Calculated properties

According to r2SCAN, Ni2CuSn (Pmmn) has an average net Bader charge per Ni atom of -0.21 e, an average net Bader charge per Cu atom of -0.01 e and an average net Bader charge per Sn atom of 0.44 e. According to r2SCAN+rVV10, monoclinic palladium tin sulfide (PdSnS4) (P2/m, monoclinic) has a conduction-band effective mass of 0.43 mₑ. At the r2SCAN+SOC level, trigonal cadmium iodide (CdI2) (P-3m1, trigonal) shows a spin splitting of the valence band of 0.00 meV, a k-linear spin-splitting coefficient of the valence band of 0.00 eV Å, a SOC-induced conduction-band spin splitting of 0.00 meV and a spin-splitting parameter α of the conduction band of 0.00 eV Å. At the r2SCAN level, monoclinic intermetallic YAu3Zn9 (C2/m, monoclinic) shows a resistivity–mean free path product along the worst axis of 16.5 ×10⁻¹⁶ Ω m². According to r2SCAN+rVV10, tetragonal intermetallic Ba8PdBi5 (I-4, tetragonal) has a C11 of 56.8 GPa, a C12 of 14.4 GPa, a C13 of 13.4 GPa, a C33 of 49.4 GPa, a C44 of 7.9 GPa and a C66 of 12.8 GPa. According to r2SCAN+U, orthorhombic rubidium potassium uranium oxide (Rb2KU2O7) (Cmcm, orthorhombic) has an energy above hull (E_hull) of 27 meV per atom and a D_calc of 6.24 g/cc. At the r2SCAN level, tetragonal intermetallic Pt5GaSn (P4/mmm, tetragonal) shows a bulk modulus B of 197 GPa. At the r2SCAN level, hexagonal intermetallic Y3Pt2AuIn3 (P-62m, hexagonal) shows a main component V_zz of the EFG tensor at Y of 4.91 ×10²¹ V/m², an electric field gradient asymmetry η at the yttrium nucleus of 0.19, a main component V_zz of the EFG tensor at In of -10.6 ×10²¹ V/m², an electric field gradient asymmetry η at the indium nucleus of 0.53, a magnitude of C_Q(In) of 198 MHz and a highest ν_NQR(In) of 32.3 MHz. At the r2SCAN level, monoclinic erbium cobalt germanide (Er3Co2Ge4) (C2/m, monoclinic) shows a C46 of 9.3 GPa. At the r2SCAN level, SrAu6Al (R-3m) shows a rigidity modulus of 13.2 GPa, an E-modulus of 37.7 GPa, a lateral contraction ratio ν of 0.43, a D_calc of 12.3 g/cc, a hydrostatic bulk modulus of 91.0 GPa and a Ranganathan–Ostoja-Starzewski anisotropy index of 14. According to r2SCAN, tetragonal intermetallic Ba2Pd4CuGa3 (P-4m2, tetragonal) has an optical dielectric constant (real part, 633 nm) of -6.9 and an Im(ε) at 633 nm of 14. According to r2SCAN, BaMgPtGe2 (I-4m2) has an unscreened Drude plasma energy of 4.13 eV, a smallest eigenvalue of the unscreened plasma frequency tensor of 3.83 eV, a lowest volume plasmon energy E_p of 12.48 eV, a percentage of solar radiation absorbed by an opaque slab of 50 %, a luminous transmittance of a 10 nm thick film of 28 % and a bandwidth of hyperbolic dispersion of 0.00 eV. At the r2SCAN+rVV10 level, BiNiIn2S6 (P21/m) shows a pressure derivative of the band gap of -19.8 meV/GPa, a computed ∂E_g/∂(ln V) of 0.75 eV, a computed rate of change of the minimum vertical gap with the natural logarithm of volume of -0.43 eV, a d ln μ/d ln V of the magnetic moment μ of 0.73 and a hydrostatic bulk modulus of 37.8 GPa. According to r2SCAN, cubic intermetallic Ni7Cu (Fm-3m, cubic) has a Ni 3d projected DOS at the Fermi level (states/eV per Ni atom) of 1.11 and a Cu 3d projected DOS at the Fermi level (states/eV per Cu atom) of 0.39. At the r2SCAN+rVV10 level, trigonal rubidium promethium magnesium bromide (RbPmMgBr6) (P-31c, trigonal) shows a ΔE_f of -1.9 eV per atom. According to r2SCAN, monoclinic intermetallic Sr3Au2Sn7 (P2/m, monoclinic) has an intensity reflection coefficient at 450 nm of 54 %, an intensity reflection coefficient at 550 nm of 59 %, an intensity reflection coefficient at 633 nm of 63 % and an intensity reflection coefficient at 650 nm of 64 %.